crystal & space group & functional & remark & result \\
\hline
La₄Pt₄Bi₃Sb & Imm2, No. 44 & PBEsol & - & E_f -1.0 eV per atom \\
K₂AgF₅ & P4/mmm, No. 123 & HSE12s & doubtful: it relaxed to a cell whose proportions differ from the given one's by over 8% & computed energy band gap 2.1 eV \\